Computed values

According to r2SCAN, a neutral Ga vacancy in Nb₂GaC (R3m) (28 atoms per supercell) has a mean radial displacement of the defect's first coordination shell (positive outward) of -0.035 Å and a maximum host-atom displacement of 0.102 Å.

At the r2SCAN+rVV10 level, a neutral Hf vacancy (site 2 of 2) in Hf₃TaSe₈ (P-3m1) (36 atoms per supercell) shows a density of states within about 0.4 eV of the Fermi energy of 0.422 states/eV per atom.

According to OFR2, Sr₂Pd₄ZnP₃ (C222) has a density of states within about 0.4 eV of the Fermi energy of 0.483 states/eV per atom.

At the BEEF-vdW level, a neutral Au vacancy in Ba2AuZn3 (Fmmm) (36-atom cell, from the pure elements) (remark: doubtful: it includes the strain energy of another functional's geometry) shows a defect formation energy of 1.7 eV.

At the PBEsol level, a neutral Au vacancy (site 2 of 6) in Au₁₂AgIn₃ (Amm2) (32-atom supercell, elemental reference states) shows a defect formation energy of 0.5 eV.

According to PBEsol, a Zr dopant on a Bi site in NiPtBi₂O₈ (P2/m) (1 of 4 replaced) (remark: doubtful: the cells may be in different spin or electronic states, so their differences needn't come from the stated change) has a density of states within about 0.4 eV of the Fermi energy of 0.379 states/eV per atom, a spin polarisation of the electronic states near the Fermi level of -1.07 %, a total spin magnetic moment of the cell of 1.29 μB and a maximum atom-resolved spin moment of 0.720 μB.

At the LDA (VWN) level, Sc₃Zn₂Ga (P-3m1) shows a density of states within about 0.2 eV of the Fermi energy of 0.822 states/eV per atom.

At the PBEsol level, SrMgZn₂F₈ (Cmmm) shows a Debye temperature (elastic) of 384.8 K.

According to LDA, a neutral Nb antisite on the Ta site in Li₂TaNbO₆ (Pmm2) (40 atoms per supercell) has a calculated largest Eg near the Fermi energy of 1.839 eV and a calculated E_LUMO − E_HOMO of 1.839 eV.

At the r2SCAN level, LaCrF6 (Fm-3m) shows a maximum atom-resolved spin moment of 2.548 μB.

At the AM05 level, the (1 1 0) surface of MgSc₂Zn (P4mm) (11.1 Å thick film) (remark: doubtful: it includes the strain energy of another functional's geometry) shows a surface energy of 1.3 J/m2.

According to PBEsol, the (1 0 0) surface of Pd₈Al₂Sb (C2/m) (6.6 Å thick film) has a density of states within about 0.2 eV of the Fermi energy of 0.516 states/eV per atom.

At the HSE06 level, Mg substituting for Cu (site 1 of 2) in Cu3AsS4 (I-42m) (1 in 15) shows a density of states within about 0.4 eV of the Fermi energy of 0.157 states/eV per atom.

At the vdW-DF-cx level, an Al dopant on a Ga site in BaCaZn₂Ga₂ (P-3m1) (1 of 8 replaced) shows a density of states within about 0.4 eV of the Fermi energy of 0.534 states/eV per atom.

According to rev-vdW-DF2, the (100) surface of Pd2TeSe2S (P21) (6.1 Å film) (remark: doubtful: it includes the strain energy of another functional's geometry) has a surface energy of 0.6 J/m2.

According to r2SCAN, TaSn₂ (P6₂22) has a lattice constant a of 5.367 Å, a lattice parameter c of 7.414 Å, a density ρ of 11.27 g/cm^3, an average nearest-neighbour interatomic distance of 2.915 Å and a shortest interatomic distance of 2.915 Å.

According to PBEsol, the (1 0 1) surface of Ag₂In₂Sn (P4/mbm) (7.6 Å thick film) has a surface energy of 0.5 J/m2.

At the r2SCAN level, the (1 0 1) surface of Sc₂HfRu₃ (P4/mmm) (9.1 Å thick film) shows an average nearest-neighbour interatomic distance of 2.660 Å, a height difference between the highest and lowest nuclei in the film of 7.794 Å and a shortest interatomic distance of 2.556 Å.

According to GAM, a neutral Se vacancy (6-fold site) in a sheet of Bi₂SSe₂ (35 atoms per supercell) (remark: doubtful) has a VBM depth below vacuum of 5.7 eV.

At the LDA level, U₃RuRh₂Sn₃ (P-6) shows a calculated band gap Eg of 0.0 eV.

At the HSE03 level, a Pt dopant on a Pd site in padmaite (PdBiSe) (1 of 8 replaced) shows a density of states within about 0.4 eV of the Fermi energy of 0.354 states/eV per atom.

According to TM, the (001) surface of perovskite LuGaO3 (Pnma) (10.3 Å film) has a VBM depth below vacuum of 6.2 eV.

At the r2SCAN level, B substituting for C (site 6 of 7) in Hf2Ta3Nb2C7 (I4mm) (7.14% B) shows a lattice constant a of 3.198 Å, a lattice parameter c of 31.67 Å, an average nearest-neighbor distance at the 6-coordinate dopant site of 2.267 Å and a change in average atomic volume of 0.591 %.

At the PBEsol level, a Pd dopant on an Ag site in AgNCO (P2₁/m) (1 of 8 replaced) shows a total spin magnetic moment of the cell of 1 μB and a maximum atom-resolved spin moment of 0.616 μB.